DFT results

Task: estimate the HSE06+BSE result for MgAl<sub>2</sub>HfO<sub>6</sub> [R3].
Answer: binding energy E<sub>b</sub> of the lowest-energy direct exciton 0.816 eV, lowest dipole-allowed exciton energy 6.192 eV and 589 nm refractive index with excitonic contributions included 1.972

Task: estimate the HSE06+BSE result for magnesium difluoride [Pa-3] (at p = 2 GPa).
Answer: binding energy E<sub>b</sub> of the lowest-energy direct exciton 1.476 eV, lowest dipole-allowed exciton energy 8.095 eV and 589 nm refractive index with excitonic contributions included 1.455
Measurements on MgF2 (P42/mnm) at ambient pressure find a refractive index of 1.39 (at 633 nm).

Task: estimate the HSE06+BSE result for LuHfNbO<sub>6</sub> [P-31c] (remark: doubtful).
Answer: binding energy E<sub>b</sub> of the lowest-energy direct exciton 1.041 eV, lowest dipole-allowed exciton energy 4.272 eV and 589 nm refractive index with excitonic contributions included 2.180

Task: estimate the HSE06+BSE result for CsKH2I4 [I422] (at 2 GPa).
Answer: binding energy E<sub>b</sub> of the lowest-energy direct exciton 0.653 eV, lowest dipole-allowed exciton energy 4.079 eV and 589 nm refractive index with excitonic contributions included 2.213

Q: What does G0W0+BSE give for CaSc<sub>2</sub>HfO<sub>6</sub> [R-3]?
A: The binding energy E<sub>b</sub> of the lowest-energy direct exciton is 0.881 eV, the lowest dipole-allowed exciton energy is 5.890 eV and the 589 nm refractive index with excitonic contributions included is 1.972.

Q: What does HSE06+BSE give for K2NiF4-type Rb2ZnF4 [I4/mmm]?
A: The binding energy E<sub>b</sub> of the lowest-energy direct exciton is 2.263 eV, the lowest dipole-allowed exciton energy is 6.421 eV and the 589 nm refractive index with excitonic contributions included is 1.516.

Task: estimate the HSE06+BSE result for Na<sub>3</sub>TeO<sub>3</sub>F<sub>3</sub> [R3].
Answer: binding energy E<sub>b</sub> of the lowest-energy direct exciton 2.743 eV and lowest dipole-allowed exciton energy 2.745 eV

Q: What does HSE06+BSE give for Lu<sub>2</sub>CrO<sub>6</sub> [I-42m] (+3% [110]/[001] shear strain) (remark: doubtful)?
A: The binding energy E<sub>b</sub> of the lowest-energy direct exciton is 1.666 eV and the lowest dipole-allowed exciton energy is 3.260 eV.

Task: estimate the HSE06+BSE result for Mg<sub>3</sub>ZnO<sub>4</sub> [P-6m2].
Answer: binding energy E<sub>b</sub> of the lowest-energy direct exciton 0.621 eV, lowest dipole-allowed exciton energy 3.788 eV and 589 nm refractive index with excitonic contributions included 1.815

Q: What does HSE06+BSE give for Ba<sub>3</sub>SiSeS<sub>3</sub>O [R3m]?
A: The binding energy E<sub>b</sub> of the lowest-energy direct exciton is 0.492 eV and the 589 nm refractive index with excitonic contributions included is 2.425.

Task: estimate the HSE06+BSE result for AlB<sub>5</sub>N<sub>6</sub> [P3m1] (at p = 2.5 GPa).
Answer: binding energy E<sub>b</sub> of the lowest-energy direct exciton 0.806 eV, lowest dipole-allowed exciton energy 5.479 eV and 589 nm refractive index with excitonic contributions included 2.205

Q: What does HSE06+BSE give for monoclinic fergusonite lutetium orthoniobate (remark: doubtful)?
A: The binding energy E<sub>b</sub> of the lowest-energy direct exciton is 0.827 eV and the 589 nm refractive index with excitonic contributions included is 2.255.

Task: estimate the HSE06+BSE result for MgAgCl<sub>3</sub> [R-3] (ε<sub>biax</sub> = +3% in the (0001) plane).
Answer: binding energy E<sub>b</sub> of the lowest-energy direct exciton 0.641 eV, lowest dipole-allowed exciton energy 4.088 eV and 589 nm refractive index with excitonic contributions included 1.956

Q: What does HSE06+BSE give for anhydrous magnesium sulfate [Pmn2<sub>1</sub>]?
A: The binding energy E<sub>b</sub> of the lowest-energy direct exciton is 1.447 eV and the 589 nm refractive index with excitonic contributions included is 1.649.
Experimentally, MgSO4 (phase not stated) has a refractive index of 1.568 (at 589 nm).

Q: What does HSE06+BSE give for N [P63/mmc]?
A: The binding energy E<sub>b</sub> of the lowest-energy direct exciton is 6.224 eV, the lowest dipole-allowed exciton energy is 7.433 eV and the 589 nm refractive index with excitonic contributions included is 1.392.
Measurements on N2 (solid) find a refractive index of 1.22 (4 K).

Q: What does HSE06+BSE give for NaScS2 [R3m]?
A: The binding energy E<sub>b</sub> of the lowest-energy direct exciton is 0.518 eV, the lowest dipole-allowed exciton energy is 3.058 eV and the 589 nm refractive index with excitonic contributions included is 2.727.